Calculated properties

[MS1] RbKLi2Se2 in P4mm (remark: doubtful): harmonic average of the effective mass of holes over crystal directions = 1.060 mₑ
[GGA-PBEsol] BeSe2 in Pa-3 (remark: without LO-TO splitting): maximum zone-center phonon frequency (no LO-TO splitting) = 339 cm⁻¹
[r²SCAN] Rh2Zr3Cd in Fmmm, cell parameters taken from Rh2CdIn3: density of electronic states g(E) within roughly 0.2 eV on either side of the Fermi level = 0.824 states/eV per atom
[GGA-PBEsol] InBNP in Pmc2_1 (remark: without LO-TO splitting): maximum zone-center phonon frequency (no LO-TO splitting) = 893 cm⁻¹
[r²SCAN+rVV10] black P, sheared by +3% between the [100] and [001] axes: density of electronic states g(E) within roughly 0.2 eV on either side of the Fermi level = 0.015 states/eV per atom, elastic strain energy = 3.478 meV/atom, shearing stress = 1.880 GPa
[r²SCAN+rVV10] NiGaGe in P4/nmm (remark: doubtful: it includes the strain energy of another functional's geometry): formation energy from the elements = -0.24 eV/atom
[GGA-PBEsol] TiSiO4 in Cmmm, +4.5% shear strain between [010] and [001] (remark: without LO-TO splitting): maximum zone-center phonon frequency (no LO-TO splitting) = 850 cm⁻¹
[AK13] 3C-SiC, sheared by +1.5% between the [110] and [001] axes: theoretical direct band gap = 5.110 eV [experimental value: unstrained SiC (3C, F-43m): smallest direct gap 6.0 eV (298 K)]
[r²SCAN-L] Ba2AgAuO4 in C2/m: volume per atom = 18.0 Å^3/atom
[MACE-MPA-0 (machine-learned potential)] NaAuBaTeSe in P2, -0.8% uniaxial strain along [010]: elastic strain energy = 0.128 meV/atom, uniaxial stress σ (positive in tension) = -0.153 GPa
[r²SCAN] RuSn2 in I4/mcm, (100)-plane biaxial strain: +1.6%, cell clamped out of plane: mean NN distance = 2.809 Å, shortest bond length from Sn to its first coordination sphere = 2.809 Å, longest Sn bond length in the first coordination shell = 3.625 Å
[PET-MAD-S 1.6 (machine-learned potential)] In4Al2NSbAs4 in Pm: volume per atom = 24.9 Å^3/atom
[MACE-MPA-0+D3(BJ) (machine-learned potential)] Y2ScAg3O6 in C2/m: formation energy from the elements = -2.41 eV/atom
[HSE06+D3(BJ)] Zr2SSe2Te in Cm, [010] axis strained uniaxially by -0.5%: theoretical band gap = 0.00 eV
[LDA] ordered Si0.5Ge0.25Sn0.25 in Pmm2: volume per atom = 23.0 Å^3/atom
[OFR2] Ta4NiIr7 in C2/m, -1% biaxial strain in the (001) plane: density of electronic states g(E) within roughly 0.4 eV on either side of the Fermi level = 0.569 states/eV per atom